{"compound": "TlCl3", "space_group": "C2/m", "method": "HSE06+BSE", "binding energy E_bind of the lowest momentum-direct exciton [eV]": 1.013, "energy of the first bright exciton [eV]": 2.609}